Calculated properties

[LAK] PdSr2O3 (Immm), Fe_Pd, on 1 of 5 sublattice sites: calculated ε(lowest unoccupied) − ε(highest occupied) = 0.295 eV
[r²SCAN] In2AsSb (P3m1), Sn_Sb (site 1 of 3), on 1 of 9 sublattice sites: calculated ε(lowest unoccupied) − ε(highest occupied) = 0.000 eV
[GGA-PBE] AlInAsSb (Pmm2), neutral Sb_Al, cell size N_atoms = 32: calculated ε(lowest unoccupied) − ε(highest occupied) = 0.000 eV
[r²SCAN] Pt2LiS3 (R-3m), Co_Pt (4-fold site), dopant: Co, 25%: calculated ε(lowest unoccupied) − ε(highest occupied) = 0.556 eV
[WC] BC31, 2D sheet: calculated ε(lowest unoccupied) − ε(highest occupied) = 0.000 eV
[r²SCAN] silicon (C2/m), neutral V_Si (site 2 of 4), cell size N_atoms = 48 (remark: doubtful: the moment doesn't fit the electron count, so bands are partly filled on this k-mesh): calculated ε(lowest unoccupied) − ε(highest occupied) = 0.000 eV
[optB86b-vdW] indium monosulfide (P63/mmc), Pb_In, on 1 of 16 sublattice sites (remark: doubtful: the moment doesn't fit the electron count, so bands are partly filled on this k-mesh): calculated ε(lowest unoccupied) − ε(highest occupied) = 0.000 eV
[GGA-PBEsol] marcasite-type ruthenium diantimonide, Bi_Sb, on 1 of 16 sublattice sites: calculated ε(lowest unoccupied) − ε(highest occupied) = 0.000 eV
[optB88-vdW] MoWSSe3 (P3m1), neutral W vacancy, 24-atom cell (remark: doubtful: the moment doesn't fit the electron count, so bands are partly filled on this k-mesh): calculated ε(lowest unoccupied) − ε(highest occupied) = 0.000 eV
[PBE0] ScGaN2 (R-3m), Pb substituting for Ga, 1 in 7: calculated ε(lowest unoccupied) − ε(highest occupied) = 1.671 eV, net spin magnetization integrated over the cell = 1 Bohr magnetons, maximum local spin moment = 0.284 Bohr magnetons
[r²SCAN] InTlP2 (Cm), Ge_P (next to 1 In and 3 Tl), biaxially strained by -2% in the (11-20) plane ({110} in cubic notation), 25% replaced by germanium: calculated ε(lowest unoccupied) − ε(highest occupied) = 0.000 eV
[HSE] MoWS3Te (P3m1), Se_S (site 5 of 6), on 1 of 18 sublattice sites: calculated ε(lowest unoccupied) − ε(highest occupied) = 0.056 eV